Ba2CaTi3O9 (space group Pmm2, No. 25) by r2SCAN -> formation energy -3.40 eV per atom
RbPbF3 (space group R3c, No. 161) by G0W0 with spin-orbit coupling -> calculated band gap 6.25 eV